Formula & Space group & System & Method & Remark & Result \\
\hline
β-silicon nitride & - & N_i center, charge -1, on the N site with 3 Si at 1.73 to 1.74 Å, atom: N with 3 Si at 1.67 to 1.74 Å, 2.3 Å from the defect & r2SCAN meta-GGA & - & N Bader charge q (ground state) -2.30 e; Δq_Bader(N) relative to the pristine bulk 0.01 e \\
TiN(111), with a full layer of NH in the places of the next N & - & N atom (in C6H18HfN3; bonded to 2 C and Hf; accepting an H bond from N; one of 3 alike) of the adsorbed product of the step N-H* + Hf(NMe2)4 → N-Hf(NMe2)3* + HNMe2, coverage 1.08 per nm² & r2SCAN on r2SCAN+rVV10 geometries & an idealized termination; the product may have lower forms; the hole is probably overscreened in this small cell & N Bader charge (core-hole state, incl. hole charge) -1.19 e; adsorbate's uptake of Bader electrons in response to core ionisation (overstates the charge transfer) 0.39 \\
bare α-Al2O3(0001) & - & N atom (bonded to 2 N, and to Al of the surface) of intact adsorbed benzotriazole, coverage 0.73 per nm² & r2SCAN on r2SCAN+rVV10 geometries & - & ground-state QTAIM charge of N -0.35 e; N Bader charge (core-hole state, incl. hole charge) -0.55 e; adsorbate's uptake of Bader electrons in response to core ionisation (overstates the charge transfer) 0.10 \\
Si(100)-(2×1) with the dangling bond of every dimer atom saturated by one H & - & N atom (in C2H6N; bonded to 2 C, and to Si of the surface) of reacted Sn(NMe2)4 (split into C6H18N3Sn (on Si) and C2H6N (on Si)), surface concentration Γ = 0.85 nm⁻² & r2SCAN on r2SCAN+rVV10 geometries & other products may be lower & ground-state QTAIM charge of N -1.54 e; N Bader charge (core-hole state, incl. hole charge) -1.34 e; adsorbate's uptake of Bader electrons in response to core ionisation (overstates the charge transfer) 0.19 \\
nickel monoaluminide & #221 & single N atom in the nickel vacancy (V_Ni), shifted away from the vacancy centre,, CsCl structure, 108-atom host supercell & r2SCAN meta-GGA & - & QTAIM atomic charge q(N) -2.23 e; shortest nitrogen-nickel distance 1.92 Å; off-centre shift of nitrogen relative to its lattice site 1.24 Å; nearest-neighbour coordination of nitrogen 5; relaxation volume ΔV_rel 1.5 Å^3; lowest principal component of the defect's elastic dipole 0.7 eV \\
aminated monoclinic HfO2(001), with 3.8 bridging NH2 and 3.8 bridging OH per nm² & - & N atom (in C6H18HfN3; bonded to 2 C and Hf, and to Hf of the surface) of the adsorbed product of the step N-H* + Hf(NMe2)4 → N-Hf(NMe2)3* + HNMe2, coverage 0.95 per nm² & r2SCAN on r2SCAN+rVV10 geometries & the surface is metastable, as it has a lower form; the product may have lower forms & ground-state QTAIM charge of N -1.25 e; N Bader charge (core-hole state, incl. hole charge) -1.19 e; adsorbate's uptake of Bader electrons in response to core ionisation (overstates the charge transfer) 0.21 \\
Ir(111) with a quarter monolayer of O adsorbed at fcc hollows in a (2×2) pattern & - & N atom (in C6H19N3Si; bonded to H, 2 C and Si) of reacted SiH(NMe2)3 (rearranged), surface concentration Γ = 0.98 nm⁻² & r2SCAN on r2SCAN+rVV10 geometries & other products may be lower & ground-state QTAIM charge of N -1.42 e \\
c-boron nitride & - & N_B center, charge +2, atom: N with 4 N at 1.52 Å, part of the defect & r2SCAN meta-GGA & - & N Bader charge q (ground state) 0.09 e; Δq_Bader(N) relative to the pristine bulk 2.28 e \\